Crystal; Symmetry; System; Theory; Remark; Result; experiment
AlBAs2; R3m; -3% uniaxial strain parallel to [1-100]; PBEsol; -; "energy relative to the unstrained structure 7.798 meV per atom; σ_uniaxial (tensile > 0) -4.454 GPa"; -
A-type yttrium(III) oxide; P-3m1; +2.4% (0001) biaxial strain; HSE06+BSE; -; "binding energy E_bind of the lowest momentum-direct exciton 0.500 eV; lowest optically allowed excitonic transition energy 5.473 eV; BSE refractive index at 589 nm 2.176"; unstrained Y2O3 (cubic, Ia-3): refractive index = 1.93 (at 589 nm)
NbVF6; I4/mmm; +1% uniaxial strain along [110]; CHGNet 0.3.0 (machine-learned potential); doubtful; "highest Γ-point phonon frequency of the simulation cell 460.9 cm⁻¹; energy relative to the unstrained structure 0.792 meV per atom; σ_uniaxial (tensile > 0) 1.507 GPa"; -
CuHfSc2; P4/mmm; -0.5% uniaxial strain parallel to [001]; HSE12s+SOC; -; "electronic DOS in a window of about ±0.2 eV centered on the Fermi energy 0.898 states/eV per atom; Fermi-surface average of vF 2.735 10⁵ m/s; energy relative to the unstrained structure 0.123 meV per atom; σ_uniaxial (tensile > 0) -0.535 GPa"; -
AlZr2Zn3Ir6; Immm; -; PET-OMat-S (machine-learned potential); -; "shear sound speed (polycrystalline) 2.390 km/s; elastic-constant Debye temperature TD 321.5 K"; -
Cu3Sc3SiSe8; P-4; -3.6% biaxial strain in the (001) plane, other dimensions held; r2SCANh; -; calculated band gap 2.15 eV; -
PdGeSe4; P2/m; -; HSE06+D3(BJ); -; "electronic DOS in a window of about ±0.2 eV centered on the Fermi energy 0.071 states/eV per atom; Hill shear modulus 28.37 GPa; E_VRH 70.12 GPa; ν (Hill average) 0.236"; -
Al5NiCo; Cm; -; PBEsol; -; "electronic DOS in a window of about ±0.2 eV centered on the Fermi energy 0.521 states/eV per atom; Hill shear modulus 39.24 GPa; E_VRH 105.8 GPa; ν (Hill average) 0.347; vL (polycrystal) 6.173 km/s; shear sound speed (polycrystalline) 2.984 km/s"; -